Computed values

KLuTe2 (R-3m)
functional: GGA-PBEsol
ε(0): 13

MgSbSe2I (C2/m), -1.6% strain applied along the [100] axis
functional: r²SCAN
ε(0): 24

CsBe4P3 (P4/mmm)
functional: GAM
remark: doubtful
ε(0): 15

BaSrB2S5 (P1)
functional: r²SCAN
ε(0): 8

Ca2SnS3 (Immm)
functional: GGA-PBEsol
ε(0): 68

Bi2AlO4F (C2/m)
functional: r²SCAN
ε(0): 38

K2Li2ZrTe4 (C222)
functional: r²SCAN
ε(0): 11

NaLi2YP2 (P-3m1), same cell size and shape as NaLi2AcP2
functional: GGA-PBEsol
remark: doubtful
ε(0): 46

BSiPN4 (R3), biaxially strained by +4.5% in the (10-10) plane
functional: r²SCAN+D4
ε(0): 7

Cs2TiSe3 (Cmcm)
functional: GGA-PBEsol
remark: doubtful
ε(0): 16

K2Ca2BiAs (P4mm), biaxially strained by -0.75% in the (001) plane
functional: r²SCAN
ε(0): 14

MgCd2HgS4 (I-42m), biaxially strained by -0.5% in the (001) plane
functional: r²SCAN
ε(0): 10

NaCuC2 (P4/mmm), biaxially strained by -1% in the (110) plane
functional: r²SCAN
remark: doubtful
ε(0): 7

BeZnGe2P2As2 (P1)
functional: GGA-PBEsol
remark: doubtful
ε(0): 14

NaAgF6 (R-3), +1% strain applied along the [1-100] axis
functional: r²SCAN
ε(0): 4

RbO2Cl (Cmcm), biaxially strained by -1% in the (001) plane
functional: r²SCAN
ε(0): 5